According to HSE, interstitial C near SiO2 on the (0001) and (000-1) faces of 4H-SiC (4.5 Å inside the a-SiO2 layer, measured from interface 2 with the C-face (000-1) of 4H-SiC, charge +2: bonded to 1 O + 1 Si, charge -2: bonded to 1 O + 2 Si) (remark: one site in one model; this method missed its lab check) has a C-13 Fermi contact hyperfine constant A_iso of the most spin-polarized atom, charge state -1 of 220.1 MHz.